DFT results

Task: estimate the DD-PBE0 on HSE06 geometries result for B_Si–S_Si in c-elemental silicon (charge 0, spin 1/2, about C3v symmetry, nucleus: Si with 1 B at 2.02 Å and 3 Si at 2.36 to 2.38 Å, 2.02 Å from the atom with the most spin, mean of 3 alike) (remark: probably depends on the cell's size; the isotropic part lacks core polarization).
Answer: isotropic hyperfine interaction with the ²⁹Si nucleus 12.3 MHz and ²⁹Si anisotropic HFCC A_aniso (A∥ = A_iso + 2A_aniso) 0.23 MHz

Q: What does PBEsol on HSE06 geometries give for P on Si's site next to a vacancy of C in 4H-SiC [P63mc] (4H polytype, charge +2, spin 1/2, on the quasi-cubic site of C and the quasi-cubic site of Si, about C3v symmetry, nucleus: Si with 4 C at 1.88 to 1.89 Å, 4.43 Å from the atom with the most spin, mean of 3 alike) (remark: the isotropic part lacks core polarization)?
A: The isotropic hyperfine interaction with the ²⁹Si nucleus is -6.61 MHz and the ²⁹Si anisotropic HFCC A_aniso (A∥ = A_iso + 2A_aniso) is -0.28 MHz.